Simulation summary

According to DFT-LDA, (Al, H) co-doped rutile TiO2 (1 Ti-site Al and 1 interstitial H in 8 f.u.) (lowest-energy configuration found, (001) film under 0% biaxial strain, space group P1, ideal rutile axes with a ≤ b) (remark: the same calculation in PBEsol on the r2SCAN+rVV10 structure missed its lab check) has an optical permittivity along a of 6.52, an optical permittivity along b of 6.62 and an optical permittivity along c of 7.57.
According to r2SCAN+rVV10, ZrO2 in the tetragonal P42/nmc phase with 12.5% cerium substitution on the cation sublattice (no applied stress, one SQS realization with cell contents Zr28Ce4O64) has a mean Bader charge of Ce of 2.41 e, a mean Bader charge of Zr of 2.70 e and a mean Bader charge of O of -1.33 e.
According to HISS, interstitial H in amorphous In-Zn oxide (In:Zn = 1:2) (remark: a learned potential made the glass; not checked against measurements) has a standard deviation over sites of the lowest single-hop barrier (charge +1, the proton moves to another O) of 0.28 eV.
At the HISS level, the V_O–V_Si center in α-quartz silica (P3221, trigonal) (spin-polarized, total moment 1 μB at charge state -1 and 0 μB at charge state -2) (remark: it has rearranged away from the named sites; this method missed its lab check) shows a transition level above valence band (-1/-2) of 4.80 eV and a transition level below conduction band (-1/-2) of 4.17 eV.
At the HSE06 on r2SCAN geometries level, the ISF lying in the (111) plane of InSb (indium antimonide) (F-43m, cubic) (2% biaxial tensile strain in the plane) (remark: the cell has little or no gap) shows a step in an electron's potential energy across the fault (going towards the cation face) of 0.010 eV.
At the r2SCAN+rVV10 level, a surface Si atom (bonded to 4 Ni and Si, and to N of the adsorbate; level with the adsorbate-free surface's top heavy atom) beside intact adsorbed trisilylamine on bare NiSi (010) substrate (Pnma axes, b < a, c) (θ = 0.89 nm⁻²) (remark: the thin slab distorts; the surface is metastable, as it has a lower form; partly dissociated, with a bond stretched by over 18%; at best metastable, as a reacted form is lower) shows a shortest bond length Si-Ni of 2.29 Å, a longest bond length Si-Ni of 2.73 Å, a bond length Si-Si of 2.42 Å and a bond length Si-N (to the adsorbate) of 1.89 Å.
According to r2SCAN+rVV10, a freestanding MoS2 monolayer with adsorbed CF3 (molecularly adsorbed at 0.72 per nm²) has a net Bader charge on the adsorbate of -0.02 e, a vacuum level shift on adsorption of 0.05 eV and a magnitude of the adsorbate's Hirshfeld spin moment of 0.89 μB.
According to r2SCAN+rVV10, the reaction BH3(g) → BH2* + H* (dissociative adsorption) at the two atoms of one dimer (bare Ge and bare Ge) on H/Ge(001)-(2×1), H-covered everywhere but the reaction site (2.56 nm² surface cell) (remark: not checked against measurements) has an adsorption energy before reaction (negative if bound) of -1.57 eV.
At the RPBE-D3//r2SCAN+rVV10 level, BuSH adsorbed on amorphous HfO2 with 6.7 OH per nm² (molecularly adsorbed at 0.84 per nm²) (remark: not checked against measurements; one small patch, and a learned potential made the glass) shows an adsorption energy (negative if bound) of -1.03 eV.
According to rev-vdW-DF2//r2SCAN+rVV10, the reaction Br(g) → Br(surface) on initially bare Ag(100), after adsorbing 3.0 Br per nm² (1.33 nm² cell) (remark: r2SCAN+rVV10 missed its lab check) has a mean reaction energy (from zero up to this coverage) of -2.99 eV.
At the rev-vdW-DF2 level, SiCl3F/IrSi(011), Si-terminated, axes b < a < c shows a zero-point energy change on adsorption of 0.02 eV, a net Bader charge on the adsorbate of -0.04 e, a work function change on adsorption (one adsorbate per 1.57 nm²) of 0.03 eV and a highest harmonic wavenumber of the adsorbate of 896 cm-1.
At the HSE06 on r2SCAN+rVV10 geometries level, wurtzite Al0.67Sc0.33N with La on 16.7% of the cation sites ((0001) film at -1% biaxial strain, one quasi-random Al24Sc16La8N48 cell, uniform polarization reversal through the layered hexagonal structure) shows a computed band gap (at the transition state) of 2.30 eV.
According to DFT-LDA, antipolar o-Hf0.5Zr0.5O2 (Pbca) with Ce substituted at 18.8% of the cation sites (no applied stress, one SQS realization with cell contents Hf13Zr13Ce6O64) (remark: not checked against measurements) has an energy relative to the polar Pca21 phase of -2.5 meV per formula unit.
At the r2SCAN-D4//ωB97X-D3(BJ) level, gaseous Ni(NH2) (name: amidonickel) (remark: not checked against measurements; the double hybrid and the other functionals disagree) shows an adiabatic ionization energy of 7.58 eV.
At the r2SCAN meta-GGA level, ZnO (zinc oxide) (P63mc, hexagonal) (wurtzite phase, under pure shear stress on the (10-11) plane in the [-12-10] direction) shows a shear modulus (at small strain) of 40 GPa.
According to PBEsol ΔSCF on r2SCAN+rVV10 geometries, a Cl atom (bonded to Al, and to Al of the surface) of intact adsorbed AlMe2Cl on amorphous Al2O3 with 7.2 F atoms/nm² (θ = 0.90 nm⁻²) (remark: its lab check passed, but had no case like this; one small patch, and a learned potential made the glass; the surface is metastable, as it has a lower form; a bond of the surface opens) has a core-level Cl 2p3/2 binding energy (from the vacuum level of the adsorbate-free surface, calibrated to one measured line) of 205.80 eV.
At the ωB97M-V/SMD//B3LYP-D4 level, the aqueous oxidation of the Si-Si bond of SiH-Si under the dimer of a nine-atom cage cut from Si(100) and capped with H (a cluster model of silicon) by HO2⁻ (3 further explicit waters, etchant at 1 mol/L, multistep oxidation) (remark: this method missed its lab check; the vibrations don't confirm a saddle) shows an electronic energy of the first transition state relative to the separated reactants (Si-O forms) of -21.9 kJ/mol.
At the r2SCAN meta-GGA level, fcc Ir(111) with a thin SiOCH capping layer generated by melt-quench (areal atomic density of layer 55 nm⁻², 2 samples averaged, 102 Å² periodic surface cell) (remark: a learned potential made the layer) shows a mean Ir-C bond length between added atoms and the substrate of 2.00 Å, a mean Ir-H bond length between added atoms and the substrate of 1.71 Å and a mean Ir-Si bond length between added atoms and the substrate of 2.47 Å.
According to ωB97M-V/SMD//B3LYP-D4, the cleavage of the In–Sb bond by aqueous OH⁻ in the InCl2(H2O)-SbH2 cluster model of InSb (3 further explicit waters, etchant at 1 mol/L, an alternative to the lowest path found, hydrolysis) (remark: this method missed its lab check; the metal has fewer neighbors than in many solids, so may react far more easily than its film; the metal may hold too few waters; ωB97M-V's barriers on metals are below measured ones) has a Gibbs energy barrier at 25 °C (largest rise from the reactants or any minimum reached first) of 147.8 kJ/mol.
At the CCSD(T)//ωB97X-D3(BJ) level, the gas-phase dissociative electron attachment e⁻ + MgCl(OEt) → Mg(OEt)⁻ + Cl (remark: not checked against measurements) shows a thermochemical threshold energy at 0 K of 3.56 eV.
At the rev-vdW-DF2 level, the reaction Ru(acac)3(g) + 9/2 N2H4(g) → Ru(s) + 9 HCN(g) + 6 CO(g) + 15 H2(g) (acac: acetylacetonate) (remark: this method missed its lab check, putting depositions too far uphill) shows an electronic reaction energy of 19.81 eV, a reaction free energy with each gas at 1 bar (200 °C) of -1.02 eV, a reaction free energy with each gas at 1 bar (300 °C) of -4.47 eV and a reaction free energy with each gas at 1 bar (400 °C) of -7.95 eV.
According to scalar-relativistic CCSD(T), the Li–V pair (neutral atoms, isolated) (lowest unrestricted SCF solution located) (remark: unlike r2SCAN's) has a net number of unpaired spins (1.4 Å apart) of 4 and a net number of unpaired spins (1.5 Å apart) of 4.
At the r2SCAN+rVV10 level, the reaction SiH3Cl(g) → SiH3* + Cl* (dissociative adsorption; SiH3 goes to the Ge atom and Cl to the Si atom) at neighbouring atoms of two dimers in one row (bare Si and bare Ge) on H/Si(001)-(2×1), H-covered everywhere but the reaction site (2.36 nm² surface cell) shows a length of the new Si-Ge bond in the product of 2.38 Å and a length of the new Cl-Si bond in the product of 2.09 Å.
At the r2SCAN+rVV10 level, Zr-doped 2H-WS2 monolayer (free-standing) with Zr replacing W and a neighbouring adsorbed H atom (remark: depends on the cell's size; the same atoms are lower as another defect; such values missed their lab check) shows a transition level above valence band (+1/0) of -0.22 eV, a transition level below conduction band (+1/0) of 2.19 eV and a transition level relative to the vacuum level (+1/0) of -6.17 eV.